Calculated properties

| formula | space group | functional | result |
|---|---|---|---|
| AgYSe2 | P2_12_12_1, No. 19 | DFT-r2SCAN | nearest-neighbour Ag–Se distance 2.71 Å; nearest-neighbour Y–Se distance 2.86 Å |
| cubic double perovskite BiBaO3 | - | DFT-r2SCAN | nearest-neighbour Bi–O distance 2.11 Å; nearest-neighbour Ba–O distance 3.09 Å |
| SrHBr | P4/nmm | DFT-r2SCAN | nearest-neighbour Sr–H distance 2.52 Å; nearest-neighbour Sr–Br distance 3.21 Å |
| Ba3Ru2O9 | R-3c | DFT-r2SCAN | nearest-neighbour Ru–O distance 1.82 Å; nearest-neighbour Ba–O distance 2.84 Å |